Calculated properties

At the DFT (PBEsol) level, Pd5Si (Cmcm) shows a density of states within about 0.4 eV of the Fermi level of 0.708 states/eV per atom. According to DFT (PBEsol), In7Pd2Ca (I4/mmm) has a density of states within about 0.4 eV of the Fermi level of 0.369 states/eV per atom. According to SCAN+rVV10, the neutral point defect O(i) in Al9CaSr4 (R-3m) (simulation box of 28 atoms) has a density of states within about 0.4 eV of the Fermi level of 0.382 states/eV per atom. According to DFT (r2SCAN), the point defect Al(Ni) (9-fold site) in ZnNiGd (P31m) (1 in every 9 substituted) has a density of states within about 0.4 eV of the Fermi level of 0.649 states/eV per atom, a spin polarisation near the Fermi level of 7.52 %, a net spin moment of the cell of 66.51 μB and a largest spin moment on one atom of 6.899 μB. According to rVV10, the point defect Cd(In) in InPt2Pu2 (P4/mbm) (1 in every 6 substituted) (remark: not the ground state) has a density of states within about 0.4 eV of the Fermi level of 2.432 states/eV per atom, a spin polarisation near the Fermi level of 76.81 %, a net spin moment of the cell of 63.76 μB and a largest spin moment on one atom of 4.845 μB. At the r2SCAN+SOC level, the neutral point defect Li(Cd) in CdLiRb2F6 (Fm-3m) (simulation box of 40 atoms) (remark: doubtful: the average over energy may be far from the value at the Fermi level itself, and can even change the other way) shows a density of states within about 0.4 eV of the Fermi level of 0.903 states/eV per atom. At the DFT (r2SCAN) level, Fe substituting for Cu in Au3Cu (Pm-3m) (1 in 8) shows a density of states within about 0.4 eV of the Fermi level of 0.354 states/eV per atom, a spin polarisation near the Fermi level of -20.96 %, a net spin moment of the cell of 3.348 μB and a largest spin moment on one atom of 3.387 μB. According to AM05, the point defect Bi(W) in WC-type WN (1 in every 18 substituted) has a density of states within about 0.4 eV of the Fermi level of 0.393 states/eV per atom. According to SOGGA, the point defect Cu(Co) (next to 4 Al and 4 Co) in AlCo3 (Fm-3m) (1 in every 24 substituted) has a density of states within about 0.4 eV of the Fermi level of 1.200 states/eV per atom, a spin polarisation near the Fermi level of -65.73 %, a net spin moment of the cell of 31.53 μB and a largest spin moment on one atom of 1.702 μB. According to HSE12, a neutral Pt-on-Rh antisite in RhPtPdSn (Pmmm) (32-atom cell) has a density of states within about 0.4 eV of the Fermi level of 0.533 states/eV per atom. At the BEEF-vdW level, Ga substituting for Si in Al5Si (P31m) (1 in 12) shows a density of states within about 0.4 eV of the Fermi level of 0.434 states/eV per atom. According to DFT (PBEsol), Ag5Au7 (C2/m) has a density of states within about 0.4 eV of the Fermi level of 0.260 states/eV per atom. According to hybrid DFT (HSE06), the point defect Ca(Y) (15-fold site) in Zn2AgY5 (Fmmm) (1 in every 20 substituted) has a density of states within about 0.4 eV of the Fermi level of 0.824 states/eV per atom. According to hybrid DFT (HSE06), the point defect Sc(Ge) in Y5Ge3 (P63/mcm) (dopant: Sc, 8.33%) has a density of states within about 0.4 eV of the Fermi level of 0.536 states/eV per atom. According to AM05, the point defect Au(Si) (next to 6 Co and 3 Ti) in CoTiSi (P-62m) (dopant: Au, 11.1%) (remark: doubtful: the average over energy may be far from the value at the Fermi level itself, and can even change the other way) has a density of states within about 0.4 eV of the Fermi level of 0.766 states/eV per atom. According to hybrid DFT (HSE06), Zr4C2O (P-1) has a density of states within about 0.4 eV of the Fermi level of 0.255 states/eV per atom. According to rMS-RPBEl, Nb3Be2 (P4/mbm) has a density of states within about 0.4 eV of the Fermi level of 0.918 states/eV per atom. At the HSEsol level, the neutral point defect V(Sn) in SnCuPd2 (P4/mmm) (simulation box of 32 atoms) (remark: doubtful: the average over energy may be far from the value at the Fermi level itself, and can even change the other way) shows a density of states within about 0.4 eV of the Fermi level of 0.258 states/eV per atom. At the r2SCAN+D3(BJ) level, the neutral point defect V(In) (site 3 of 6) in Ga2In6N5As3 (P3m1) (simulation box of 48 atoms) shows a density of states within about 0.4 eV of the Fermi level of 0.225 states/eV per atom. At the DFT (r2SCAN) level, the point defect Sc(Hf) in NbTiHf2Si8 (C222) (1 in every 8 substituted) shows a density of states within about 0.4 eV of the Fermi level of 0.269 states/eV per atom. At the hybrid DFT (HSE06) level, Ga4CaSr (F-43m) shows a density of states within about 0.4 eV of the Fermi level of 0.395 states/eV per atom. According to DFT (PBEsol), a neutral Zn vacancy in VCo5Zn2 (I4/mmm) (32-atom cell) has a density of states within about 0.4 eV of the Fermi level of 1.232 states/eV per atom, a spin polarisation near the Fermi level of -3.28 % and a largest spin moment on one atom of 0.255 μB. According to r2SCAN+rVV10, the neutral point defect V(Zn) in Zn4CaSi3 (P4/mmm) (simulation box of 32 atoms) has a density of states within about 0.4 eV of the Fermi level of 0.211 states/eV per atom. At the OFR2 level, Mn substituting for Ge in WGe2 (I4/mmm) (1 in 18) shows a density of states within about 0.4 eV of the Fermi level of 0.293 states/eV per atom, a spin polarisation near the Fermi level of 17.14 %, a net spin moment of the cell of 3.559 μB and a largest spin moment on one atom of 3.447 μB.